Compound; Symmetry; Functional; Average volume per atom [Å³ per atom]
I1 O4 Pb1 Re1; Pmn2_1; r²SCAN; 20
K2Ac2US6; C2/m; r2SCAN+rVV10; 32
Ga6 N1 Ta10; P-31m; r²SCAN; 16
SrBiO(BO3); C2/m; r²SCAN; 14
Cr1 Pd1 S2; P6_3/mmc; r²SCAN; 16
Ag2 K2 S4 Th1; C2/m; r2SCAN+rVV10; 25
Pb2 S6 Sr1 U1; R3; r2SCAN+rVV10; 28
Ag6 La1 Zn2; P4/mmm; r²SCAN; 19
As2 Cu3 Fr1 K2; R-3m; r2SCAN+rVV10; 26
Au1 Cu2 Ti3; P4mm; r²SCAN; 15
CaGd4ON4; I4/m; r²SCAN; 15
chromium ditelluride (CrTe2); P6_3/mmc; r2SCAN+rVV10; 26
I1 In1 Po1; P2_1/c; r2SCAN+rVV10; 40
Ca2 In1 Zn2; C2/m; r²SCAN; 25
Ir1 K1 O8 V2; C2/m; r²SCAN; 16
Ba4Y2Cu5PdO14; Fmmm; r²SCAN; 13